Computed values

HISS predicts that an O vacancy near the interface of amorphous HfO2 on amorphous Al2O3 (0.1 Å into the amorphous Al2O3 from interface 1) (remark: one site in one model; one charge is only metastable; the glass itself may hold the carrier; the defect moves or rebonds away from this site; a nearby site is lower; a lower state of another sort isn't counted; a lower structure may be missing; the same calculation in HSE06 missed its lab check) has a transition level above valence band of amorphous HfO2 (+2/+1) of 6.54 eV. HISS gives oxygen vacancy near the a-HfO2/a-SiO2 interface (distance from interface 1 into the amorphous SiO2: 0.8 Å) (remark: one site in one model; one charge is only metastable; a lower state of another sort isn't counted; the same calculation in HSE06 missed its lab check) a transition level above valence band of amorphous HfO2 (0/-2) of 6.47 eV. HSE06 hybrid DFT gives oxygen vacancy near the a-La2O3/a-HfO2 interface (layer: amorphous HfO2, distance from interface 2: 4.1 Å, bonded atoms: 3 Hf) (remark: one site in one model; a metastable level; the glass itself may hold the carrier; this method missed its lab check) a transition level above valence band of amorphous HfO2 (-1/-2) of 4.91 eV and a transition level below conduction band of amorphous HfO2 (-1/-2) of 0.64 eV.